Task: estimate the r2SCAN (on a learned potential's structures, which DFT didn't relax again where its forces were small, with any size correction from that potential's own relaxations) result for t-Na3SbS4 (ion: Na, by: vacancy, directions: 1).
Answer: sodium vacancy migration energy 0.05 eV

Q: What does r2SCAN (on a learned potential's structures, which DFT didn't relax again where its forces were small, with any size correction from that potential's own relaxations) give for NaLaO2 (I4_1/amd, tetragonal) (ion: Na, by: vacancy, directions: 1)?
A: The sodium vacancy migration energy is 0.66 eV.